Within hybrid DFT (HSE06), BaTiAs2 (#194) (+2.4% biaxial strain in the (0001) plane) (remark: doubtful) is found to have an energy relative to the unstrained cell of 9.157 meV/atom. ordered Ga0.25Al0.75N (#38) (+2% uniaxial strain along [100]) was studied in DFT (r2SCAN), where its energy relative to the unstrained cell equals 4.068 meV/atom and its uniaxial stress, positive in tension equals 6.190 GPa. Within DFT (r2SCAN), enargite-type Cu3PS4 (-0.5% biaxial strain in the (010) plane) is found to have an energy relative to the unstrained cell of 0.418 meV/atom and a mean in-plane stress, positive in tension of -0.787 GPa. InAuNiSn (#156) (+1.5% biaxial strain in the (11-20) plane) was studied in r2SCAN+rVV10 (remark: doubtful), where its energy relative to the unstrained cell equals 3.346 meV/atom. Hg2Mg2Se3Te (P-4m2) (+0.8% biaxial strain in the (100) plane) was studied in DFT (LDA), where its energy relative to the unstrained cell equals 0.803 meV/atom and its mean in-plane stress, positive in tension equals 0.580 GPa. Within MEAM (force field), cubic TiC (+1.5% uniaxial strain along [001]) is found to have an energy relative to the unstrained cell of 3.565 meV/atom and a uniaxial stress, positive in tension of 6.931 GPa. rhombohedral Sb2Te3 (R-3m) (-1.6% uniaxial strain along [1-100]) was studied in SCAN+rVV10, where its energy relative to the unstrained cell equals 1.458 meV/atom and its uniaxial stress, positive in tension equals -0.866 GPa. Ba2ReH7 (#8) (-1.6% biaxial strain in the (001) plane) was studied in DFT (r2SCAN), where its energy relative to the unstrained cell equals 1.804 meV/atom and its mean in-plane stress, positive in tension equals -1.262 GPa.